r2SCAN+D3(BJ) gives IrRhAl2 (Cmme) a formation energy from the elements of -0.79 eV atom⁻¹.